Calculated properties

Q: What does PBEsol give for Cr2Co3Ir3 (space group Fmmm) (ε_[100] = +0.75%, uniaxial) (remark: doubtful)?
A: The net magnetic moment μ is 0.1 μB/atom.

Q: What does PBEsol give for Fe4Co2PdNi (space group P4mm) (ε_[110] = +2%, uniaxial)?
A: The net magnetic moment μ is 1.9 μB/atom.